Calculated properties

Calculations on B₇Gd₃W (Cmcm, #63) with r2SCAN meta-GGA yield a computed VBM–CBM gap of 0.0 eV. Calculations on CuMnNi₂ (P4/mmm, #123) with r2SCAN meta-GGA yield an atomic volume of 12 Å3/atom. With r2SCAN meta-GGA, we obtain for Ca₂In₆Sn (P3̄m1, #164) an unscreened Drude ħω_p of 4.95 eV, a smallest eigenvalue of the unscreened plasma frequency tensor of 4.02 eV, a lowest plasmon energy ħω_pl of 11.32 eV, a −Re(ε)/Im(ε) at a wavelength of 633 nm of 0.63, a percentage of solar radiation absorbed by an opaque slab of 26 % and a visible transmittance T_vis at a film thickness of 10 nm of 19 %. With r2SCAN meta-GGA, we obtain for 121Sb Mössbauer spectroscopy of AlCrO₆Sb (P4₂nm, #102) a δ(Sb) relative to InSb of 8.15 mm/s, a Sb quadrupole coupling constant of -1.84 mm/s, an antimony electric field gradient (Vzz) of 4.21 ×10²¹ V/m² and a ηQ(Sb) of 0.41. Calculations on Ca₂MnN₃ (Cmce, #64) with r2SCAN meta-GGA yield a density of states effective mass for electrons of 2.1 m_0, a Nc at 300 K of 7.4e+19 cm⁻³, an energy offset of the next same-spin conduction band of 0.05 eV, a hole effective mass of 2.1 m_0, a density of states effective mass of holes of 2.2 m_0 and an effective density of states for holes at T = 300 K of 8.2e+19 cm⁻³. With r2SCAN meta-GGA, we obtain for Rh2CuSi (Fm-3m) a mean atoms-in-molecules (AIM) basin volume for Rh of 15.0 Å3, a mean atoms-in-molecules (AIM) basin volume for Cu of 9.6 Å3 and a mean atoms-in-molecules (AIM) basin volume for Si of 10.2 Å3. With r²SCAN+rVV10 shifted to the HSE06 gap, we obtain for K3Na2SnAs3 (Cmce) a computed absorption onset energy minus bandgap of 0.10 eV, a photon energy hν at the 10 per micron onset of direct absorption of 2.07 eV, a direct absorption coefficient at 589 nm of 11 per μm and a theoretical maximum power conversion efficiency of a 0.5 μm thick solar cell from direct absorption of 29.6 %. With r2SCAN meta-GGA, we obtain for CSnTi₃ (Cmcm, #63) a bulk elastic modulus of 140 GPa.